DFT results

Ni6Ga8Al (R-3) | DFT-r2SCAN | cell length a 6.958 angstrom | lattice parameter c 14.55 angstrom
Ti6PdIn (Pm-3), neutral Ti-on-Pd antisite, 32-atom cell, from the pure elements | DFT-r2SCAN | ΔEf 2.28 eV
MgPt7Ge2Bi2 (Fmmm), Ga_Ge defect, 1/4 substitution | DFT-PBEsol | mean density of states in a window of roughly ±0.4 eV centred on EF 0.566 states/eV per atom
orthorhombic CZGS, Ag_Cu defect, 1/8 substitution | DFT-HSE06 | calculated widest band gap in the vicinity of the Fermi level 1.805 eV | calculated gap between the highest occupied and lowest unoccupied levels 1.805 eV; vs experiment: undoped Cu2ZnGeS4 (orthorhombic, Pmn21): band gap 2.2 eV
Na2CdSnS4(100) surface (I-4), d_slab = 16.1 Å | DFT-r2SCAN | E_vac − E_VBM 6.25 eV
SrSnF6 (P312), Sb_Sn defect, 1/6 substitution | DFT-HSE06 | cell length a 5.572 angstrom | lattice parameter c 5.305 angstrom | mean distance between the dopant and its 6 nearest neighbours 2.033 angstrom | lattice volume change on a per-atom basis 0.771 %
La2Cu3Al (P63/mmc), (10-10) surface, 14.4 Å film | vdW-DF3-opt1 (remark: doubtful: it includes the strain energy of another functional's geometry) | surface energy γ 1.15 J m⁻²
Heusler TbPd2Sn(110) surface, d_slab = 9.5 Å | DFT-PBEsol | mean nearest-neighbour distance 2.787 angstrom | geometric slab thickness excluding atomic radii 7.761 angstrom | minimum atomic pair distance r_min 2.769 angstrom
WRh2 (I41/amd) | DFT-r2SCAN | mean density of states in a window of roughly ±0.4 eV centred on EF 0.720 states/eV per atom
LiCuAl2Se4 (I-42m) | DFT-r2SCAN (remark: doubtful) | harmonic mean of the directional hole effective masses 0.786 m_e
Zr2TiN (Immm) | DFT-r2SCAN | formation energy from the elements -1.05 eV per atom
L12 scandium trialuminide (Pm-3m) | DFT-r2SCAN | average volume per atom 17.1 A^3/atom
Ta3Bi2S6 (P63/mcm), neutral He_i defect, pure-element reservoirs, 44-atom supercell | DFT-r2SCAN | ΔEf 0.30 eV
Pd2NiAu(110) surface (P4/mmm), d_slab = 7.9 Å | PBEsol+DMFT | max. long-lived d moment (PM state) 0.917 μB | maximum equal-time d-shell moment 1.063 μB
SnGe7Si4 (Pm), neutral Sn_i defect, pure-element reservoirs, 24-atom supercell | DFT-r2SCAN (remark: doubtful: the cell, or its vacuum, may be too small for this result) | ΔEf 4.09 eV
Y2Sc3AlN6 (C2), neutral V_N defect (site 1 of 3), pure-element reservoirs, 48-atom supercell | DFT-HSE06 (remark: doubtful: it includes the strain energy of another functional's geometry) | ΔEf 3.28 eV
Rb2ZrCl2I4 (C2/m), (001) surface, 12.8 Å film | DFT-r2SCAN | E_vac − E_VBM 5.91 eV
BaCrP2O7 (P-1), neutral V_O defect (site 3 of 7), cell size N_atoms = 44 | DFT-PBEsol | total spin moment per cell 16 μB | largest local spin magnetic moment μ_spin 3.210 μB
Na2InRhO4 (P2/m), Mg_Na defect (site 1 of 2), 1/8 substitution | MACE-MPA-0+D3(BJ) (machine-learned potential) | substitution energy E_sub -0.57 eV
NaRhSe2 (R-3m) | PBEsol+DMFT | max. long-lived d moment (PM state) 0.000 μB | maximum equal-time d-shell moment 1.161 μB
Pb5SSe2Te2(100) surface (Imm2), d_slab = 8.8 Å | DFT (LDA) | E_vac − E_VBM 4.64 eV
CrPt3 (P63/mmc) | DFT-PBEsol (remark: without LO-TO splitting) | highest optical phonon frequency at Γ 217 cm⁻¹
Nb4FeP (P4/mcc), neutral Nb_Fe defect, pure-element reservoirs, 24-atom supercell | DFT-r2SCAN | ΔEf 2.16 eV
AgSbGa2S5, two-dimensional structure | DFT-HSE06 (remark: doubtful) | electron affinity (EA) 4.07 eV
PrAgPb (P63mc) | PBEsol+SOC (remark: not the ground state) | calculated energy band gap 0.00 eV
lithium aluminum disulfide (I-42d) | DFT-r2SCAN | calculated energy band gap 4.02 eV
Ca2LaZn3(101) surface (P4/mmm), d_slab = 10.3 Å | r²SCAN+SOC | mean density of states in a window of roughly ±0.2 eV centred on EF 0.850 states/eV per atom
Sb3SeS2 (P1) | rev-vdW-DF2 | excess enthalpy over a mechanical mixture of Imm2 SbSe and Imm2 SbS 4.981 meV/atom
Ag4Zn5 (I4/mmm), (100) surface, 12.4 Å film | DFT-r2SCAN | calculated energy band gap 0.00 eV
VPt2Pd (P4/mmm), neutral vanadium antisite on the Pd site, pure-element reservoirs, 32-atom supercell | r²SCAN+rVV10 | ΔEf -0.67 eV
distrontium silicide(110) surface (Pnma), d_slab = 4.3 Å | DFT-HSE06 (remark: doubtful) | E_vac − E_VBM 2.20 eV
Na2PbMnBr6 (R3), neutral V_Na defect (site 2 of 2), cell size N_atoms = 30 | HISS | calculated widest band gap in the vicinity of the Fermi level 3.891 eV | calculated gap between the highest occupied and lowest unoccupied levels 0.000 eV | total spin moment per cell 14 μB | largest local spin magnetic moment μ_spin 4.694 μB